DFT results

Compound; Space group; System; Theory; Remark; Result
Ag3Zn; Pm-3m; on the lattice of Pt3Zn; DFT-PBEsol; -; "near-Fermi-level density of states (DOS, window half-width ≈ 0.2 eV) 0.258 states/eV per atom; average Fermi velocity 12.24 10⁵ m/s"
ScAuGa; No. 186; -; DFT (LDA); -; near-Fermi-level density of states (DOS, window half-width ≈ 0.2 eV) 0.696 states/eV per atom
R8 germanium; -; -; DFT-r2SCAN; -; near-Fermi-level density of states (DOS, window half-width ≈ 0.2 eV) 0.083 states/eV per atom
TaTiC2; No. 166; in the WTiC2 lattice; LAK; -; "near-Fermi-level density of states (DOS, window half-width ≈ 0.2 eV) 0.268 states/eV per atom; average Fermi velocity 7.558 10⁵ m/s"
ErHfC4; Pmmm; -; DFT-r2SCAN; -; "near-Fermi-level density of states (DOS, window half-width ≈ 0.2 eV) 0.442 states/eV per atom; spin polarisation near the Fermi level -56.19 %; largest on-site spin moment 2.703 μ_B"
Hf3ZrC4; P4/mmm; -; r2SCAN+SOC; -; near-Fermi-level density of states (DOS, window half-width ≈ 0.2 eV) 0.119 states/eV per atom
CuInV2O6; P4/mmm; -; DFT-PBE; -; "near-Fermi-level density of states (DOS, window half-width ≈ 0.2 eV) 0.364 states/eV per atom; spin polarisation near the Fermi level 1.47 %"
Au2PbSnO4; No. 164; at a pressure of 10 GPa; DFT-PBEsol; -; near-Fermi-level density of states (DOS, window half-width ≈ 0.2 eV) 0.319 states/eV per atom
Pb4C3Ge; No. 156; -; DFT-r2SCAN; -; near-Fermi-level density of states (DOS, window half-width ≈ 0.2 eV) 0.277 states/eV per atom
GeSb2Se4; No. 166; -; DFT-PBE; -; near-Fermi-level density of states (DOS, window half-width ≈ 0.2 eV) 0.237 states/eV per atom
LiGa3; No. 221; in the LiAl3 lattice; DFT-PBEsol; -; near-Fermi-level density of states (DOS, window half-width ≈ 0.2 eV) 0.341 states/eV per atom
L12 HfRh3; -; -; DFT (LDA); -; "near-Fermi-level density of states (DOS, window half-width ≈ 0.2 eV) 0.903 states/eV per atom; average Fermi velocity 4.242 10⁵ m/s"
SnPb2CGe2; No. 156; -; vdW-DF-C09; -; near-Fermi-level density of states (DOS, window half-width ≈ 0.2 eV) 0.379 states/eV per atom
In2Al3N2As3; R3m; -; DFT-r2SCAN; -; near-Fermi-level density of states (DOS, window half-width ≈ 0.2 eV) 0.078 states/eV per atom
Ag3Cu3Sn2; No. 6; +2% axial strain along [001] at fixed cross-section; PBE+D3(BJ); -; near-Fermi-level density of states (DOS, window half-width ≈ 0.2 eV) 0.263 states/eV per atom
CrSe2; P-3m1; -; DFT-r2SCAN; -; "near-Fermi-level density of states (DOS, window half-width ≈ 0.2 eV) 0.474 states/eV per atom; average Fermi velocity 4.809 10⁵ m/s; spin polarisation near the Fermi level 53.69 %; largest on-site spin moment 2.840 μ_B"
VCo2Sn; No. 225; -; DFT-PBEsol; -; "near-Fermi-level density of states (DOS, window half-width ≈ 0.2 eV) 1.192 states/eV per atom; average Fermi velocity 1.483 10⁵ m/s; spin polarisation near the Fermi level 47.38 %; Voigt–Reuss–Hill shear modulus 70.08 GPa; VRH Young's modulus 187.9 GPa; elastic constant C11 248.5 GPa"
InTe; Fm-3m; at 6 GPa; DFT-r2SCAN; -; near-Fermi-level density of states (DOS, window half-width ≈ 0.2 eV) 0.409 states/eV per atom
A15 Cr3Pt; Pm-3n; started as Pm-3n; vdW-DF-C09; -; near-Fermi-level density of states (DOS, window half-width ≈ 0.2 eV) 1.474 states/eV per atom
CaPt2Cd; No. 225; -; DFT-r2SCAN; doubtful; near-Fermi-level density of states (DOS, window half-width ≈ 0.2 eV) 0.397 states/eV per atom
AgPt; No. 187; -; DFT-PBEsol; -; "near-Fermi-level density of states (DOS, window half-width ≈ 0.2 eV) 0.390 states/eV per atom; average Fermi velocity 8.529 10⁵ m/s; directionally averaged bare plasma frequency 7.083 eV; ab-plane unscreened plasma frequency 7.704 eV; intraband plasma energy for polarisation parallel to the c axis 5.640 eV; product of resistivity and electron mean free path, averaged over directions 8.477 10⁻¹⁶ Ω m²"
TaSTe; P-6m2; -; PBE+D3(BJ); -; near-Fermi-level density of states (DOS, window half-width ≈ 0.2 eV) 1.108 states/eV per atom
eta2-AlCu; C2/m; started as C2/m; DFT (LDA); -; near-Fermi-level density of states (DOS, window half-width ≈ 0.2 eV) 0.197 states/eV per atom
WN; P-6m2; on the lattice of WC; rSCAN; -; "near-Fermi-level density of states (DOS, window half-width ≈ 0.2 eV) 0.503 states/eV per atom; average Fermi velocity 7.019 10⁵ m/s"